DFT results

crystal  symmetry  case  method  result
tetragonal Ba2Ca2Cu3O8  I4/mmm  -  DFT (r2SCAN)  elastic shear modulus 58 GPa; modulus of elasticity in tension 148 GPa
rhombohedral Ge3MgO9Ti(0001) surface  R-3  -  DFT (r2SCAN)  E_surf 0.99 J/m^2
CaLa4Te4  I4/m  -  DFT (r2SCAN)  elastic shear modulus 21 GPa; modulus of elasticity in tension 54 GPa
Mg2Ti3Ta4N9  R-3m  (10-11) surface  DFT (r2SCAN)  E_surf 2.22 J/m^2